Simulation summary

Within DFT-r2SCAN, a (010)-oriented FeCo₂Si surface (space group Cmcm) is found to have a WF of 4.88 eV. a (010)-oriented InHf surface (space group Cmcm) was studied in DFT-PBEsol, where its WF equals 4.60 eV. ordered ThGe₀.₁₂₅Si₀.₈₇₅ (space group Cm) was studied in DFT-r2SCAN, where its V/N equals 24.6 Å³ per atom. Within r2SCAN+rVV10, a (105)-oriented Bi₂CuAc surface (space group I4/mmm) is found to have a surface energy σ of 0.83 J/m². Within DD-r2SCANH with spin-orbit coupling, GeSiS3 (space group P21/c) is found to have a calculated band gap of 3.52 eV. Within DFT-HSE06, HfMgLi₆O₆ (space group R3) is found to have a calculated band gap of 6.85 eV. TlAg12Ga5B6O24 (space group C2) was studied in r2SCANh, where its V/N equals 11.4 Å³ per atom. Cu₃Si₄O₁₂H₂ (space group P-1) was studied in r2SCAN+U+rVV10, where its sliding energy barrier equals 4.66 meV Å⁻² and its interlayer sliding barrier (at the harder gap if there are two) equals 4.66 meV Å⁻². Within r2SCAN+rVV10, ordered K₀.₅Na₀.₅Li₂Sb (space group R-3m) is found to have an enthalpy of formation of -0.67 eV per atom. Within r2SCAN+rVV10, 1T-ZrS2 (space group P-3m1) is found to have a V/N of 22.8 Å³ per atom. GaMg₃AgTe₅ (space group C222) was studied in DFT-HSE06, where its calculated minimum direct band gap equals 1.86 eV and its calculated band gap in the presence of spin-orbit coupling equals 1.60 eV. CuZn2GaTe4 (space group I-42m) was studied in r2SCAN with spin-orbit coupling, where its Δ_SO (r2SCAN+SOC) equals 0.621 eV, its spin splitting at the top of the valence band with the r2SCAN meta-GGA equals 0.000 meV, its r²SCAN linear spin-splitting constant α_VBM equals 0.08 eV Å, its relative weight of the Rashba component in the r2SCAN valence-band-edge spin texture equals 0.00 % and its r2SCAN share of the spin texture along one axis near the VBM equals 50 %.